Simulation summary

- Al5As2Sb3 in R3m: HSE calculated minimum vertical band gap 1.278 eV
- Pb3S2Se in Immm, (100) surface, 8.4 Å film: DFT-LDA calculated minimum vertical band gap 1.313 eV
- wolframite-type GaTaO4 in P2/c, (001) surface, 12.4 Å film: optB86b-vdW calculated minimum vertical band gap 3.024 eV
- ScInN2 in P3m1, (11-20) surface, 5.3 Å film: HSE calculated minimum vertical band gap 1.813 eV
- Zn5S2Te3 in I-4m2: HSE12s calculated minimum vertical band gap 2.170 eV, harmonic mean of the directional hole effective masses 0.323 m_0
- AlB3N2P2 in Cm: evGW0@r2SCAN calculated minimum vertical band gap 3.204 eV, median ħω of optical transitions 7.442 eV
- Ag2CdSiS2Se2 in Fmm2, (110) surface, 14.1 Å slab: HSE calculated minimum vertical band gap 1.540 eV
- Be2CdSe3 in Fdd2: HSE calculated minimum vertical band gap 3.399 eV